1. amorphous SiO2 with 4.1 OH per nm², reaction O-H* + O-Mn(EtCp)* → (O)2Mn* + EtCpH (later ligand exchange; following O-H* + Mn(EtCp)2 → O-Mn(EtCp)* + EtCpH; the grafted Mn is bonded to one O and one OH of the surface), 1.45 nm² cell: HSE06-D3(BJ)//r2SCAN+rVV10 (remark: r2SCAN+rVV10 missed its lab check on barriers; one patch of a glass that a learned potential made; the reference surface isn't in its lowest form) E_a (relative to the path's starting point) 0.43 eV, reverse reaction barrier relative to the adsorbed product state 0.60 eV, overall kinetic barrier for reaction and desorption (largest cumulative climb between any state and a later one) 1.29 eV
2. monoclinic hafnia (No. 14), In–Nb defect pair (InHf–NbHf), charge 0, atom: In with 7 O at 2.09 to 2.35 Å, part of the defect: PBEsol ΔSCF on r2SCAN geometries (remark: such values missed their lab check, which had only other elements) In 3d BE shift referenced to the indium-on-hafnium defect with charge -1 0.28 eV